Q: What does HSE06 on r2SCAN geometries give for an O atom (of a hydroxyl; neighbours Ga at 1.95 Å (which has 3 O), In at 2.14 Å (6 O); H at 1.008 Å; 1.01 Å from the defect) at interstitial H (charge -1; as a hydroxyl; nearest metals Ga at 2.4 Å, In at 2.5 Å, Ga at 2.8 Å, Ga at 2.9 Å and In at 3.0 Å) in amorphous In-Ga-Zn-O (In:Ga:Zn = 1:2:1) (remark: such values missed their lab check; a learned potential made the glass; it may ionize in a larger cell; metals trap two of the electrons, and in HSE06 such forms are almost never as stable as charge +1; includes a lasting rearrangement of the glass)?
A: The ¹⁷O quadrupole coupling C_Q (eQV_zz/h) is 3.84 MHz and the quadrupolar asymmetry parameter ηQ is 0.54.

Task: estimate the HSE06 on r2SCAN geometries result for an O atom (bonded to 2 In, 1 Ga and 1 Zn; 2.94 Å from the defect) at an O vacancy (charge 0; the missing O was bonded to 2 In and 2 Zn; nearest metals In at 1.6 Å, In at 1.9 Å, Zn at 2.4 Å, Zn at 3.1 Å and Ga at 3.6 Å) in low-density a-InGaZnO4 (ρ = 5.53 g/cm³) (remark: such values missed their lab check; a learned potential made the glass).
Answer: ¹⁷O quadrupole coupling C_Q (eQV_zz/h) -3.42 MHz

Q: What does HSE06 on r2SCAN geometries give for an O atom (bonded to 2 Ga and 1 Zn; 3.01 Å from the defect) at interstitial H (charge +1; as a hydroxyl; nearest metals Ga at 2.5 Å, Zn at 2.6 Å, Zn at 2.6 Å, Zn at 2.7 Å and Zn at 2.7 Å) in amorphous In-Ga-Zn-O (In:Ga:Zn = 1:3:2) (remark: such values missed their lab check; a learned potential made the glass)?
A: The ¹⁷O quadrupole coupling C_Q (eQV_zz/h) is 4.96 MHz.

Task: estimate the HSE06 on r2SCAN geometries result for an O atom (bonded to 3 In; 3.98 Å from the defect) at an O vacancy holding one H (charge -1; as H on metal; the missing O was bonded to 3 In; nearest metals In at 2.1 Å, In at 2.2 Å, In at 2.3 Å, In at 2.6 Å and In at 3.6 Å) in amorphous In-Ga-Zn-O (In:Ga:Zn = 10:1:1) (remark: such values missed their lab check; a learned potential made the glass; it may ionize in a larger cell; metals trap two of the electrons, and in HSE06 such forms are almost never as stable as charge +1).
Answer: ¹⁷O quadrupole coupling C_Q (eQV_zz/h) 5.36 MHz

Q: What does HSE06 on r2SCAN geometries give for an O atom (bonded to 1 In and 3 Zn; 3.05 Å from the defect) at interstitial H (charge +1; as a hydroxyl; nearest metals Zn at 2.4 Å, Zn at 2.6 Å, In at 2.7 Å, In at 2.9 Å and Zn at 3.0 Å) in amorphous In-Ga-Zn-O (In:Ga:Zn = 5:1:6) (remark: such values missed their lab check; a learned potential made the glass; the sign means little, as η is near 1)?
A: The ¹⁷O quadrupole coupling C_Q (eQV_zz/h) is -1.54 MHz.

Q: What does HSE06 on r2SCAN geometries give for an O atom (bonded to 4 Zn; 3.78 Å from the defect) at an O vacancy holding two H (charge +2; as one H on metal and a hydroxyl; the missing O was bonded to 3 In; nearest metals In at 2.1 Å, In at 2.2 Å, In at 2.9 Å, Zn at 3.5 Å and In at 3.6 Å) in In-Zn-O in the amorphous phase (In:Zn at. ratio 1:5) (remark: such values missed their lab check; a learned potential made the glass)?
A: The ¹⁷O quadrupole coupling C_Q (eQV_zz/h) is 1.75 MHz.

Task: estimate the HSE06 on r2SCAN geometries result for an O atom (bonded to 3 In and 1 Ga at 1.89 to 2.32 Å) in amorphous In-Ga-Zn-O (In:Ga:Zn = 2:2:1) (defect-free, quenched sample 7) (remark: such values missed their lab check; a learned potential made the glass).
Answer: ¹⁷O quadrupole coupling C_Q (eQV_zz/h) -3.00 MHz

Task: estimate the r2SCAN with semicore states result for an O atom (bonded to 1 In, 1 Ga and 1 Zn at 1.81 to 2.20 Å) in amorphous In-Ga-Zn-O (In:Ga:Zn = 3:1:1) (defect-free, quenched sample 2) (remark: such values missed their lab check; a learned potential made the glass).
Answer: ¹⁷O quadrupole coupling C_Q (eQV_zz/h) -3.52 MHz

Task: estimate the r²SCAN result for an O atom (bonded to 1 In, 1 Ga and 1 Zn; 3.92 Å from the defect) at an O vacancy (charge 0; the missing O was bonded to 2 In, 1 Ga and 1 Zn; nearest metals In at 1.7 Å, Zn at 1.9 Å, In at 2.5 Å, Ga at 2.6 Å and Zn at 3.5 Å) in amorphous In-Ga-Zn oxide (In:Ga:Zn = 4:2:3) (remark: such values missed their lab check; a learned potential made the glass; it may ionize in a larger cell).
Answer: ¹⁷O quadrupole coupling C_Q (eQV_zz/h) 4.56 MHz and quadrupolar asymmetry parameter ηQ 0.49

Q: What does HSE06 on r2SCAN geometries give for an O atom (bonded to 3 Ga; 3.27 Å from the defect) at an O vacancy holding two H (charge 0; as two H on metals; the missing O was bonded to 3 Ga; nearest metals Ga at 1.6 Å, Ga at 2.2 Å, Ga at 3.1 Å, Zn at 3.2 Å and Ga at 3.3 Å) in Ga-Zn-O in the amorphous phase (Ga:Zn at. ratio 2:1) (remark: such values missed their lab check; a learned potential made the glass)?
A: The ¹⁷O quadrupole coupling C_Q (eQV_zz/h) is 4.81 MHz.

Q: What does LAK on r2SCAN geometries give for an O atom (bonded to 1 Ga and 2 Zn at 1.84 to 1.97 Å) in Ga-Zn-O in the amorphous phase (Ga:Zn at. ratio 1:2) (defect-free, quenched sample 1) (remark: such values missed their lab check; a learned potential made the glass)?
A: The ¹⁷O quadrupole coupling C_Q (eQV_zz/h) is 3.81 MHz.

Q: What does HSE06 on r2SCAN geometries give for an O atom (bonded to 4 Zn; 3.12 Å from the defect) at an O vacancy (charge 0; the missing O was bonded to 3 In and 1 Zn; nearest metals Zn at 1.9 Å, In at 2.1 Å, In at 2.2 Å, In at 2.7 Å and Zn at 3.3 Å) in In-Zn-O in the amorphous phase (In:Zn at. ratio 1:1) (remark: such values missed their lab check; a learned potential made the glass; the structure isn't a minimum in HSE06; it may ionize in a larger cell)?
A: The ¹⁷O quadrupole coupling C_Q (eQV_zz/h) is 2.84 MHz.

Q: What does r²SCAN give for an O atom (bonded to 2 In, 1 Ga and 1 Zn; 3.31 Å from the defect) at an O vacancy holding one H (charge +1; as H on metal; the missing O was bonded to 2 In and 2 Zn; nearest metals In at 2.1 Å, In at 2.3 Å, Zn at 2.5 Å, Zn at 3.1 Å and In at 3.7 Å) in amorphous In-Ga-Zn oxide (In:Ga:Zn = 2:1:2) (remark: such values missed their lab check; a learned potential made the glass)?
A: The ¹⁷O quadrupole coupling C_Q (eQV_zz/h) is -1.45 MHz and the quadrupolar asymmetry parameter ηQ is 0.73.

Task: estimate the LAK on r2SCAN geometries result for an O atom (bonded to 2 In, 1 Ga and 1 Zn at 2.04 to 2.22 Å) in amorphous In-Ga-Zn-O (In:Ga:Zn = 4:1:1) (defect-free, quenched sample 4) (remark: such values missed their lab check; a learned potential made the glass).
Answer: ¹⁷O quadrupole coupling C_Q (eQV_zz/h) 2.87 MHz

Task: estimate the r²SCAN result for an O atom (bonded to 1 In, 1 Ga and 1 Zn; 2.67 Å from the defect) at interstitial H (charge +1; as a hydroxyl; nearest metals In at 2.6 Å, In at 2.8 Å, In at 2.8 Å, In at 3.0 Å and Ga at 3.1 Å) in amorphous In-Ga-Zn-O (In:Ga:Zn = 2:1:1) (remark: such values missed their lab check; a learned potential made the glass).
Answer: ¹⁷O quadrupole coupling C_Q (eQV_zz/h) 5.65 MHz and quadrupolar asymmetry parameter ηQ 0.31